Calculated properties

Task: estimate the DLPNO-CCSD(T)/CBS//B3LYP-D4 plus ωB97M-V/SMD solvation with no outer waters and a literature proton hydration energy result for the dissociation of aqueous NH4⁺ into H⁺ and NH3 (remark: the same calculation in ωB97M-V/SMD missed its lab check; the method's mean absolute error on like measurements is 3.2 log units).
Answer: pKa value at 25 °C 7.8

Q: What does r2SCAN-D4/SMD//B3LYP-D4 with 12 explicit outer waters give for the aqueous equilibrium [Al(C6H4O2)(H2O)4]⁺ ⇌ [Al(C6H4O2)(OH)(H2O)3] + H⁺ (ligand, in any protonation state: catecholate) (remark: the same calculation in ωB97M-V/SMD missed its lab check; the method's mean absolute error on like measurements is 2.6 log units)?
A: The pKa value at 25 °C is 2.9.

Q: What does ωB97M-V/SMD//B3LYP-D4 with no outer waters and a literature proton hydration energy give for the loss of H⁺ from C4H6O4 to give C4H5O4⁻ in water (ligand, in any protonation state: succinate) (remark: this method missed its lab check; the method's mean absolute error on like measurements is 3.0 log units)?
A: The pKa value at 25 °C is 5.8 and the ΔG° of reaction at 25 °C is 33.1 kJ mol⁻¹.

Q: What does ωB97M-V/SMD//B3LYP-D4 with no outer waters and a literature proton hydration energy give for the acid dissociation [Al(C2H5O7P2)(H2O)4] ⇌ [Al(C2H5O7P2)(OH)(H2O)3]⁻ + H⁺ in water (ligand, in any protonation state: 1-hydroxyethane-1,1-diphosphonate) (remark: this method missed its lab check; the method's mean absolute error on like measurements is 4.1 log units)?
A: The pKa value at 25 °C is 3.0 and the ΔG° of reaction at 25 °C is 17.4 kJ mol⁻¹.

Q: What does ωB97M-V/SMD//B3LYP-D4 with 12 explicit outer waters give for [La(HO2)(H2O)7]²⁺(aq) ⇌ [La(HO2)(OH)(H2O)6]⁺(aq) + H⁺(aq) (ligand, in any protonation state: peroxide) (remark: this method missed its lab check; the method's mean absolute error on like measurements is 1.6 log units)?
A: The pKa value at 25 °C is 9.7 and the ΔG° of reaction at 25 °C is 55.4 kJ mol⁻¹.

Task: estimate the PBE0-D3(BJ)/SMD//B3LYP-D4 with 12 explicit outer waters result for the solution-phase equilibrium [Te(OH)3(H2O)2]⁺ ⇄ [TeO(OH)2(H2O)2] + H⁺ (solvent: water) (remark: the same calculation in ωB97M-V/SMD missed its lab check; the method's mean absolute error on like measurements is 2.2 log units).
Answer: pKa value at 25 °C -0.4

Q: What does ωB97M-V/SMD//B3LYP-D4 with 12 explicit outer waters give for the solution-phase equilibrium [Ru(OH)2(H2O)4]⁺ ⇄ [Ru(OH)3(H2O)3] + H⁺ (solvent: water) (remark: this method missed its lab check; the method's mean absolute error on like measurements is 1.6 log units)?
A: The pKa value at 25 °C is 8.9 and the ΔG° of reaction at 25 °C is 50.6 kJ mol⁻¹.

Task: estimate the ωB97M-V/SMD//B3LYP-D4 with 12 explicit outer waters plus a DLPNO-CCSD(T) correction found without them result for the loss of H⁺ from C7H6O3 to give C7H5O3⁻ in water (ligand, in any protonation state: salicylate) (remark: the method's mean absolute error on like measurements is 1.0 log units).
Answer: pKa value at 25 °C 2.8

Q: What does LC-ωPBE-D3(BJ)/SMD//B3LYP-D4 with no outer waters and a literature proton hydration energy give for the aqueous equilibrium [Ba(HO2)(H2O)8]⁺ ⇌ [Ba(HO2)(OH)(H2O)6] + H2O + H⁺ (ligand, in any protonation state: peroxide) (remark: the same calculation in ωB97M-V/SMD missed its lab check; the method's mean absolute error on like measurements is 4.1 log units)?
A: The pKa value at 25 °C is 16.9.

Q: What does ωB97M-V/SMD//B3LYP-D4 with 12 explicit outer waters plus a DLPNO-CCSD(T) correction found without them give for the reaction [Ge(H3SiO4)(OH)3] + H2O ⇌ [Ge(H3SiO4)(OH)4]⁻ + H⁺ in aqueous solution (ligand, in any protonation state: silicate) (remark: the same calculation in ωB97M-V/SMD missed its lab check; the method's mean absolute error on like measurements is 1.9 log units)?
A: The pKa value at 25 °C is 11.0.

Q: What does ωB97M-V/SMD//B3LYP-D4 with 12 explicit outer waters give for the aqueous equilibrium C6H8O7 ⇌ C6H7O7⁻ + H⁺ (ligand, in any protonation state: citrate) (remark: the method's mean absolute error on like measurements is 1.1 log units)?
A: The pKa value at 25 °C is 2.7 and the ΔG° of reaction at 25 °C is 15.5 kJ mol⁻¹.

Q: What does ωB97M-V/SMD//B3LYP-D4 with 12 explicit outer waters give for the acid dissociation [MoO2(C2H4NO2)(C2H5NO2)(OH)] ⇌ [MoO3(C2H4NO2)(C2H5NO2)]⁻ + H⁺ in water (ligand, in any protonation state: glycinate) (remark: this method missed its lab check; the method's mean absolute error on like measurements is 1.6 log units)?
A: The pKa value at 25 °C is 1.0 and the ΔG° of reaction at 25 °C is 5.5 kJ mol⁻¹.

Task: estimate the PBE0-D3(BJ)/SMD//B3LYP-D4 with no outer waters and a literature proton hydration energy result for the aqueous equilibrium [Al(C6H5O7)(H2O)3] ⇌ [Al(C6H5O7)(OH)(H2O)2]⁻ + H⁺ (ligand, in any protonation state: citrate) (remark: the same calculation in ωB97M-V/SMD missed its lab check; the method's mean absolute error on like measurements is 4.1 log units).
Answer: pKa value at 25 °C 5.2

Task: estimate the ωB97M-V/SMD//B3LYP-D4 with 12 explicit outer waters result for the aqueous equilibrium C6H22N4⁴⁺ ⇌ C6H21N4³⁺ + H⁺ (ligand, in any protonation state: triethylenetetramine) (remark: the method's mean absolute error on like measurements is 1.1 log units).
Answer: pKa value at 25 °C 4.0 and ΔG° of reaction at 25 °C 22.6 kJ mol⁻¹

Task: estimate the LC-ωPBE-D3(BJ)/SMD//B3LYP-D4 with no outer waters and a literature proton hydration energy result for the solution-phase equilibrium [Ce(SO4)(H2O)7]⁺ ⇄ [Ce(SO4)(OH)(H2O)6] + H⁺ (solvent: water) (ligand, in any protonation state: sulfate) (remark: the same calculation in ωB97M-V/SMD missed its lab check; the method's mean absolute error on like measurements is 4.1 log units).
Answer: pKa value at 25 °C 11.7

Task: estimate the LC-ωPBE-D3(BJ)/SMD//B3LYP-D4 with no outer waters and a literature proton hydration energy result for [MoF(H2O)5]²⁺(aq) ⇌ [MoF(OH)(H2O)4]⁺(aq) + H⁺(aq) (remark: the same calculation in ωB97M-V/SMD missed its lab check; the method's mean absolute error on like measurements is 4.1 log units).
Answer: pKa value at 25 °C 4.1

Q: What does ωB97M-V/SMD//B3LYP-D4 with 12 explicit outer waters plus a DLPNO-CCSD(T) correction found without them give for the aqueous equilibrium [Al(C6H5O2)(H2O)4]²⁺ ⇌ [Al(C6H4O2)(H2O)4]⁺ + H⁺ (ligand, in any protonation state: catecholate) (remark: the same calculation in ωB97M-V/SMD missed its lab check; the method's mean absolute error on like measurements is 1.9 log units)?
A: The pKa value at 25 °C is 0.7.

Q: What does PBE0-D3(BJ)/SMD//B3LYP-D4 with no outer waters and a literature proton hydration energy give for the aqueous equilibrium [Cr(HO2)(H2O)5]²⁺ ⇌ [Cr(HO2)(OH)(H2O)4]⁺ + H⁺ (ligand, in any protonation state: peroxide) (remark: the same calculation in ωB97M-V/SMD missed its lab check; the method's mean absolute error on like measurements is 4.1 log units)?
A: The pKa value at 25 °C is 2.0.

Q: What does LC-ωPBE-D3(BJ)/SMD//B3LYP-D4 with no outer waters and a literature proton hydration energy give for the aqueous equilibrium [WO2(C2H4O2)(OH)2(H2O)] ⇌ [WO2(C2H3O2)(OH)2(H2O)]⁻ + H⁺ (ligand, in any protonation state: acetate) (remark: the same calculation in ωB97M-V/SMD missed its lab check; the method's mean absolute error on like measurements is 4.1 log units)?
A: The pKa value at 25 °C is 2.5.

Q: What does ωB97M-V/SMD//B3LYP-D4 with 12 explicit outer waters give for the aqueous equilibrium [Mn(NH3)3(H2O)3]²⁺ ⇌ [Mn(NH3)3(OH)(H2O)]⁺ + H2O + H⁺ (remark: this method missed its lab check; the method's mean absolute error on like measurements is 1.6 log units)?
A: The pKa value at 25 °C is 10.6 and the ΔG° of reaction at 25 °C is 60.7 kJ mol⁻¹.

Q: What does LC-ωPBE-D3(BJ)/SMD//B3LYP-D4 with no outer waters and a literature proton hydration energy give for the solution-phase equilibrium [Ti(OH)2(H2O)4]⁺ ⇄ [Ti(OH)3(H2O)3] + H⁺ (solvent: water) (remark: the same calculation in ωB97M-V/SMD missed its lab check; the method's mean absolute error on like measurements is 4.1 log units)?
A: The pKa value at 25 °C is 10.1.

Q: What does PBE0-D3(BJ)/SMD//B3LYP-D4 with no outer waters and a literature proton hydration energy give for aqueous dissociation ([TiO(C2H2O4)(H2O)4]^2+ = [Ti(C2O4)(OH)(H2O)3]^+ + H2O + H^+) (ligand, in any protonation state: oxalate) (remark: the same calculation in ωB97M-V/SMD missed its lab check; the method's mean absolute error on like measurements is 4.1 log units)?
A: The pKa value at 25 °C is -11.3.

Task: estimate the ωB97M-V/SMD//B3LYP-D4 with no outer waters and a literature proton hydration energy result for the formation of neutral [Fe(C6H5O7)(H2O)3] plus H2O and H⁺ from the [Fe(C6H6O7)(H2O)4]⁺ cation in water (ligand, in any protonation state: citrate) (remark: this method missed its lab check; the method's mean absolute error on like measurements is 4.1 log units).
Answer: pKa value at 25 °C -3.3 and ΔG° of reaction at 25 °C -19.0 kJ mol⁻¹

Task: estimate the ωB97M-V/SMD//B3LYP-D4 with 12 explicit outer waters plus a DLPNO-CCSD(T) correction found without them result for the conversion of aqueous [In(C2HO4)(H2O)6]²⁺ to [In(C2O4)(H2O)4]⁺ and H⁺ accompanied by loss of 2 H2O molecules (ligand, in any protonation state: oxalate) (remark: the same calculation in ωB97M-V/SMD missed its lab check; the method's mean absolute error on like measurements is 1.9 log units).
Answer: pKa value at 25 °C -7.3